Computed values

PuLaRbBr6 in P-31c, No. 163 | r2SCAN+rVV10 | net moment: 0.67 μB/atom
GaZnPdIr in P4mm, No. 99 | r2SCAN | energy of formation: -0.51 eV/atom
In8IrLa2 in P4/mmm, No. 123 | r2SCAN | colour CIELAB (L*): 84 | colour CIELAB (a*): -2 | colour CIELAB (b*): 6 | colour CIELAB (C*): 6
C14H18N12NiO8 in P-1, No. 2 | r2SCAN+rVV10 shifted to the HSE06 gap | refractive index at long wavelengths: 1.70 | electronic permittivity: 2.90 | refractive index at 589 nm: 1.74 | birefringence at long wavelengths: 0.365 | birefringence at 589 nm: 0.405 | Abbe number: 28
ScHgF5 in Immm, No. 71 | r2SCAN+rVV10 | electron density of states mass: 0.72 m_e | effective density of conduction states at 300 K: 1.5e+19 per cm³ | distance to the next conduction band: 2.66 eV | hole mass: 1.8 m_e | hole density of states mass: 5.7 m_e | effective density of valence states at 300 K: 3.4e+20 per cm³
Al2Cu2Ca in I4/mmm, No. 139 | r2SCAN | plasma frequency: 6.54 eV | rms Fermi velocity: 7.94 ×10⁵ m/s | resistivity times mean free path: 9.47 ×10⁻¹⁶ Ω m² | lowest plasma frequency: 5.65 eV | highest plasma frequency: 6.94 eV | resistivity times mean free path along best axis: 8.39 ×10⁻¹⁶ Ω m²
Sr6CaH12 in R-3 | r2SCAN | electrons per atom (filled shells, H 1s): 1.6 | band centre from the Fermi level (filled shells, H 1s): -4.17 eV
AlMoW2 in P42/mmc, No. 131 | r2SCAN | mean interband ε2 from 800 to 2500 nm: 41
Rb2EuC2O6 in R-3m, No. 166 | r2SCAN | energy above hull: 4 meV/atom | cohesive energy: 5.38 eV/atom | density: 4.24 g/cm³
YLaSb2 in R-3m, No. 166 | r2SCAN+rVV10 | electrons per atom (filled shells, La 5d): 2.0 | electrons per atom (filled shells, La 4f): 0.2 | band centre from the Fermi level (filled shells, La 4f): -1.32 eV | electrons per atom (filled shells, Y 4d): 1.9 | electrons per atom (filled shells, Sb 5s): 1.5 | band centre from the Fermi level (filled shells, Sb 5s): -8.75 eV
PuTl6O12 in R-3, No. 148 | r2SCAN | plasma frequency: 1.89 eV | rms Fermi velocity: 4.85 ×10⁵ m/s | resistivity times mean free path: 68.2 ×10⁻¹⁶ Ω m² | lowest plasma frequency: 1.60 eV | highest plasma frequency: 2.02 eV | resistivity times mean free path along best axis: 62.1 ×10⁻¹⁶ Ω m²
α-PbO2-type GeO2 | HSE06 | calculated least direct gap: 3.98 eV | calculated band gap with spin-orbit coupling: 3.98 eV; vs experiment: GeO2 (rutile, P42/mnm): band gap = 4.68 eV, band gap = 4.6 eV
PbCs2Br2F2 in I4/mmm, No. 139 | r2SCAN+rVV10 | energy above hull: 40 meV/atom | cohesive energy: 3.59 eV/atom | density: 5.22 g/cm³ | formation energy with spin-orbit coupling: -2.200 eV/atom
rutile-type CaCl2 | r2SCAN+rVV10 | field gradient Vzz (Ca): 0.75 ×10²¹ V/m² | field gradient's asymmetry (Ca): 0.86 | quadrupole coupling size (Ca): 0.738 MHz | highest NQR line (Ca): 0.146 MHz | field gradient Vzz (Cl): -4.49 ×10²¹ V/m² | field gradient's asymmetry (Cl): 0.41
Cs2Mn(SeO4)2·6H2O Tutton's salt | r2SCAN+U | energy of formation: -1.27 eV/atom
Ca4Au3 in R-3m | r2SCAN | absorption of a small sphere in water (400 to 700 nm): 49 μm²/μm³ | absorption of a small sphere in water (700 to 1350 nm): 4.5 μm²/μm³
Pb2Tl3Br8 in C2/m, No. 12 | r2SCAN+rVV10 | net spin moment (with spin-orbit coupling): 0.96 μB per formula unit
ScTlP2Se7 in C2, No. 5 | r2SCAN+rVV10 | volume: 28.3 Å³/atom
CuAgTlBr3 in P21/m, No. 11 | r2SCAN+rVV10 shifted to the HSE06 gap | refractive index at long wavelengths: 2.16 | electronic permittivity: 4.68 | refractive index at 589 nm: 2.25 | birefringence at long wavelengths: 0.045 | birefringence at 589 nm: 0.049 | Abbe number: 18
PtNi in P-6m2, No. 187 | r2SCAN | mean interband ε2 from 800 to 2500 nm: 48
Cd2GeS4 in I-42m, No. 121 | r2SCAN + SOC | r2SCAN gap with the coupling: 2.48 eV
PtHoGe2 in Immm, No. 71 | r2SCAN | states at the Fermi level: 0.26 per eV per atom
Fe2W4C in Fd-3m, No. 227 | r2SCAN | states at the Fermi level: 0.55 per eV per atom
FeAgBrCl3 in P1, No. 1 | HSE06 | calculated band gap: 2.81 eV